{"formula": "RhHf", "sg": "Cmcm, orthorhombic", "xc": "DFT (PBE)", "density [g/cm³]": 13.05, "energy above competing phases [meV/atom]": 38, "cohesive energy [eV/atom]": 6.91, "states at Fermi level [per eV per atom]": 0.59}
{"formula": "Cr2LiO4", "sg": "Imma, orthorhombic", "xc": "r2SCAN+U", "largest atomic moment [μB]": 2.37, "magnetisation [T]": 0.00, "lead of parallel spins over the best other order [meV per magnetic atom]": -7.5}